{"formula": "thermal atomic layer deposition of Ru on Ru(0001) using Ru(cod)(CO)₃ followed by HI and then H₂", "case": "doses: 10 Pa for 2 s then 100 Pa for 10 s then 100 Pa for 10 s, with 5 s purges, cod: 1,5-cyclooctadiene", "xc": "a mean-field microkinetic model on RPBE//rev-vdW-DF2 (worse than guessing on published processes)", "remark": "this model missed its lab check; the model has no sink for the precursor's carbon, so any that stays limits growth; self-limited growth, with solid C favoured", "net Ru growth per cycle (400 °C) [atoms/nm²]": 0.18}